{"compound": "BeZrO3", "space_group": "R-3c", "method": "r2SCAN", "net magnetic moment μ [μ_B/atom]": 0.00}
{"compound": "chalcopyrite MgSnSb2", "system": "temperature: 900, bands: hse06, carriers: electrons, doping: 19", "method": "r²SCAN's bands fitted to HSE06's (with spin-orbit coupling)", "HSE06+SOC band gap of the bands used [eV]": 0.81}
{"compound": "MgPtF6", "space_group": "R-3", "method": "DD-r²SCANH with spin-orbit coupling", "minimum direct energy gap less the fundamental gap with the dielectric-dependent hybrid DD-r²SCANH [eV]": 0.02}
{"compound": "AlAsO4", "space_group": "I41md", "method": "r²SCAN, quasi-harmonic to first order", "direction-averaged linear expansion coefficient αL(300 K) computed with the r2SCAN functional [ppm/K]": 6.0, "r²SCAN mean coefficient of linear thermal expansion (CLTE) between 300 and 1000 K [ppm/K]": 8.0, "mode-averaged Grüneisen parameter at 300 K calculated with the r²SCAN functional": 1.32, "thermal pressure coefficient αK_T at 300 K calculated with r²SCAN [MPa/K]": 3.93}
{"compound": "Pt3AuInBi2Te", "space_group": "P3m1", "method": "r2SCAN", "volume per atom [Å^3/atom]": 22.7}
{"compound": "Pd3Bi5Te", "space_group": "P3m1", "method": "PBEsol", "G-modulus [GPa]": 18, "Young's modulus E [GPa]": 50}
{"compound": "Ag2CdSnTe4", "space_group": "I-4", "system": "temperature: 600, bands: hse06, carriers: electrons, doping: 19", "method": "r²SCAN's bands fitted to HSE06's (with spin-orbit coupling)", "HSE06+SOC band gap of the bands used [eV]": 0.54}
{"compound": "BaYAlTiO6", "space_group": "Pc", "method": "DD-RSH-CAM with spin-orbit coupling", "offset of the lowest direct gap above the band gap calculated with DD-RSH-CAM [eV]": 0.00}
{"compound": "(SF3)(BF4)", "space_group": "P213", "method": "HSE06+D3", "formation enthalpy [eV atom⁻¹]": -2.30, "measured": "(SF3)(BF4) (phase not stated): formation enthalpy = -2025 kJ/mol (298 K)"}
{"compound": "ScHf2TiN4", "space_group": "Cmmm", "method": "PBEsol", "bulk elastic modulus [GPa]": 270}
{"compound": "Cs4Te3SeS2", "space_group": "P-1", "method": "DD-r²SCANH with spin-orbit coupling", "computed electronic band gap [eV]": 1.98}
{"compound": "Zn3Zr2TiN6", "space_group": "Pna21", "method": "r²SCANh", "computed electronic band gap [eV]": 3.52}
{"compound": "PoSe3", "space_group": "P2/m", "method": "optB86b-vdW", "remark": "with spin-orbit coupling", "decomposition energy ΔEd (compound minus competing phases) [meV per atom]": 74}
{"compound": "Nb3W", "space_group": "P4/mmm", "system": "(216) slab", "method": "r2SCAN", "E_surf [J m-2]": 2.82}
{"compound": "MgHg3S4", "space_group": "I-42m", "system": "temperature: 900, bands: hse06, carriers: electrons, doping: 19", "method": "perturbation theory (r²SCAN)", "high-frequency dielectric constant ε∞ used in the AMSET calculation": 7.1}
{"compound": "Ba3Al2HfO8", "space_group": "P-3m1", "method": "HSE06", "computed electronic band gap [eV]": 5.51}
{"compound": "TiNb2C3", "space_group": "Immm", "method": "isotropic Eliashberg theory in r²SCAN", "r2SCAN-based critical temperature within the isotropic Migdal–Eliashberg formalism [K]": 7.4}
{"compound": "LuZrCdTl5", "space_group": "P4/mmm", "method": "r2SCAN", "formation enthalpy [eV atom⁻¹]": -0.11}
{"compound": "PtAuInBi", "space_group": "P3m1", "method": "r2SCAN", "formation enthalpy [eV atom⁻¹]": -0.30}
{"compound": "Zr7N6H2", "space_group": "R-3m", "method": "r2SCAN", "G-modulus [GPa]": 139, "Young's modulus E [GPa]": 349}
{"compound": "Li3YSb2", "space_group": "P-3m1", "system": "(0001) slab, another cut", "method": "r²SCAN+rVV10", "E_surf [J m-2]": 0.78}
{"compound": "HfBeGa2", "space_group": "P4/mmm", "system": "(100) slab", "method": "r2SCAN", "E_surf [J m-2]": 1.59}
{"compound": "TaC", "space_group": "P63/mmc", "method": "r2SCAN", "formation enthalpy [eV atom⁻¹]": -0.67, "measured": "TaC (Fm-3m): formation enthalpy = -144.1 kJ/mol (298 K)"}
{"compound": "half-Heusler HfPtGe", "space_group": "F-43m", "system": "temperature: 300", "method": "r2SCAN", "κph ∥ c (300 K, BTE, r2SCAN) [W m-1 K-1]": 18.57, "increase in κL from natural abundance to isotopically pure at 300 K in r2SCAN [%]": 3.1}